Computed values

Q: What does HSE12 give for Mn₂FeGa (F-43m, no. 216) (-2% biaxial strain in the (001) plane)?
A: The density of states within about 0.2 eV of the Fermi level is 0.292 states/eV per atom, the spin polarisation near the Fermi level is -34.92 % and the largest spin moment on one atom is 4.425 μB.

Task: estimate the DFT-HSE06 result for Zr2CO (R-3m) (-0.5% uniaxial strain along [0001]).
Answer: density of states within about 0.2 eV of the Fermi level 0.230 states/eV per atom, mean Fermi velocity 7.574 10⁵ m/s, energy relative to the unstrained cell 0.321 meV/atom and uniaxial stress, positive in tension -1.511 GPa

Q: What does AM05 give for Nb₂AuC (R-3m, no. 166) (+1.5% biaxial strain in the (10-10) plane, other dimensions held)?
A: The density of states within about 0.2 eV of the Fermi level is 0.508 states/eV per atom and the mean Fermi velocity is 4.641 10⁵ m/s.

Q: What does PBEsol+SOC give for FeMnNi (I4mm) (remark: doubtful)?
A: The density of states within about 0.2 eV of the Fermi level is 1.222 states/eV per atom, the largest spin moment on one atom is 1.699 μB and the largest orbital moment on one atom, in size is 0.043 μB.

Q: What does DFT-PBEsol give for RuO2 (P42/mnm) (+3.38% shear strain between [100] and [001])?
A: The density of states within about 0.2 eV of the Fermi level is 0.584 states/eV per atom, the Drude plasma energy (mean over directions) is 3.676 eV, the resistivity times mean free path, ρλ (mean over directions) is 11.55 10⁻¹⁶ Ω m², the energy relative to the unstrained cell is 4.214 meV/atom and the shear stress is 3.901 GPa.
Experimentally, unstrained RuO2 (P42/mnm) has a plasma energy of 5.22 eV (Drude term of Drude-Lorentz fit, bulk).

Q: What does BEEF-vdW give for BaCaZn₂In₂ (P-3m1, no. 164)?
A: The density of states within about 0.2 eV of the Fermi level is 0.475 states/eV per atom.

Q: What does DFT (LDA) give for A15 Zr₃Sn?
A: The density of states within about 0.2 eV of the Fermi level is 1.364 states/eV per atom.

Q: What does r²SCAN+SOC give for RhTeS2 (C2/m)?
A: The density of states within about 0.2 eV of the Fermi level is 0.290 states/eV per atom and the mean Fermi velocity is 6.114 10⁵ m/s.

Q: What does r²SCAN-L give for NbN (R3m, no. 160)?
A: The density of states within about 0.2 eV of the Fermi level is 0.442 states/eV per atom and the mean Fermi velocity is 3.260 10⁵ m/s.

Task: estimate the LDA (VWN) result for RhCu2Al (F-43m).
Answer: density of states within about 0.2 eV of the Fermi level 0.431 states/eV per atom and mean Fermi velocity 6.501 10⁵ m/s

Q: What does DFT-HSE06 give for Nb₃CoAl₃Ga₂ (P-62m, no. 189) (on the lattice of Nb3CoAl3Si2)?
A: The density of states within about 0.2 eV of the Fermi level is 0.327 states/eV per atom, the spin polarisation near the Fermi level is -19.56 % and the largest spin moment on one atom is 1.297 μB.

Q: What does PBEsol+SOC give for SrZn₃In (I4mm, no. 107)?
A: The density of states within about 0.2 eV of the Fermi level is 0.449 states/eV per atom.

Q: What does DFT-PBEsol give for ZrIrGe (P-62m, no. 189)?
A: The density of states within about 0.2 eV of the Fermi level is 0.553 states/eV per atom, the shear modulus (Hill average) is 101.9 GPa, the Young's modulus (Hill average) is 263.2 GPa, the elastic constant C11 is 357.4 GPa, the elastic constant C12 is 150.0 GPa and the elastic constant C13 is 140.3 GPa.

Q: What does TM give for NiAs-type SnCu (-2.4% biaxial strain in the (10-10) plane)?
A: The density of states within about 0.2 eV of the Fermi level is 0.313 states/eV per atom, the mean Fermi velocity is 11.51 10⁵ m/s and the mean in-plane stress, positive in tension is -3.362 GPa.

Q: What does DFT-r2SCAN give for Sc₂PdAl₆ (P-3m1, no. 164) (on the lattice of Y2PdAl6)?
A: The density of states within about 0.2 eV of the Fermi level is 0.480 states/eV per atom.

Task: estimate the MS-B86bl result for TaPd2Pt (P4/mmm).
Answer: density of states within about 0.2 eV of the Fermi level 1.375 states/eV per atom and mean Fermi velocity 2.290 10⁵ m/s

Q: What does OFR2 give for LaNiP (I4₁md, no. 109) (on the lattice of LaNiAs)?
A: The density of states within about 0.2 eV of the Fermi level is 0.498 states/eV per atom.

Task: estimate the AM05 result for Hf₂NbBi (P4/mmm, no. 123).
Answer: density of states within about 0.2 eV of the Fermi level 0.635 states/eV per atom, mean Fermi velocity 4.535 10⁵ m/s, shear modulus (Hill average) 62.14 GPa, Young's modulus (Hill average) 160.1 GPa, elastic constant C11 203.4 GPa and elastic constant C12 102.4 GPa

Task: estimate the HISS result for Ti2RuNiAl2 (P-6m2).
Answer: density of states within about 0.2 eV of the Fermi level 0.425 states/eV per atom

Q: What does DFT-PBEsol give for Zn₃In (P6₃/mmc, no. 194)?
A: The density of states within about 0.2 eV of the Fermi level is 0.348 states/eV per atom.

Q: What does r²SCAN+rVV10 give for PdNi (Pm-3m)?
A: The density of states within about 0.2 eV of the Fermi level is 0.929 states/eV per atom, the mean Fermi velocity is 4.344 10⁵ m/s, the spin polarisation near the Fermi level is -76.24 % and the largest spin moment on one atom is 0.944 μB.

Q: What does AM05 give for MoIr3 (P63/mmc) (remark: doubtful)?
A: The density of states within about 0.2 eV of the Fermi level is 0.640 states/eV per atom.

Q: What does DFT (LDA) give for Pb₂Ge₃C (Imm2, no. 44)?
A: The density of states within about 0.2 eV of the Fermi level is 0.352 states/eV per atom.

Q: What does DFT-r2SCAN give for Cu2NiO2 (P-3m1)?
A: The density of states within about 0.2 eV of the Fermi level is 0.441 states/eV per atom, the spin polarisation near the Fermi level is 66.04 % and the largest spin moment on one atom is 1.395 μB.

Task: estimate the DFT-r2SCAN result for Zn₅InGe (P4/mmm, no. 123) (on the lattice of Au5InGe) (remark: doubtful).
Answer: density of states within about 0.2 eV of the Fermi level 0.260 states/eV per atom

Task: estimate the DFT-PBEsol result for Mo2GaC (R3m).
Answer: density of states within about 0.2 eV of the Fermi level 0.520 states/eV per atom, mean Fermi velocity 4.604 10⁵ m/s, shear modulus (Hill average) 120.7 GPa, Young's modulus (Hill average) 304.8 GPa, elastic constant C11 351.3 GPa and elastic constant C12 107.3 GPa

Task: estimate the DFT (LDA) result for InScCu2O2Te2 (P4mm).
Answer: density of states within about 0.2 eV of the Fermi level 0.254 states/eV per atom

Task: estimate the MVS result for Hf3VN (Pm-3m).
Answer: density of states within about 0.2 eV of the Fermi level 0.550 states/eV per atom

Q: What does TPSS give for ZrNiCuAl (F-43m, no. 216) (+1.5% biaxial strain in the (001) plane, other dimensions held)?
A: The density of states within about 0.2 eV of the Fermi level is 0.456 states/eV per atom, the mean Fermi velocity is 3.670 10⁵ m/s, the energy relative to the unstrained cell is 5.263 meV/atom and the mean in-plane stress, positive in tension is 4.561 GPa.

Task: estimate the DFT-PBEsol result for MgPdZn (Amm2).
Answer: density of states within about 0.2 eV of the Fermi level 0.260 states/eV per atom, shear modulus (Hill average) 45.87 GPa, Young's modulus (Hill average) 119.8 GPa, Drude plasma energy (mean over directions) 6.073 eV, resistivity times mean free path, ρλ (mean over directions) 12.51 10⁻¹⁶ Ω m² and Poisson's ratio (Hill average) 0.306

Task: estimate the DFT-PBEsol result for Hf₄SbC₂As (P-6m2, no. 187).
Answer: density of states within about 0.2 eV of the Fermi level 0.451 states/eV per atom, shear modulus (Hill average) 85.49 GPa, Young's modulus (Hill average) 218.8 GPa, elastic constant C11 240.3 GPa, elastic constant C12 123.7 GPa and elastic constant C13 119.1 GPa

Task: estimate the DFT-r2SCAN result for La₄Zn₃Ga (R-3m, no. 166).
Answer: density of states within about 0.2 eV of the Fermi level 1.057 states/eV per atom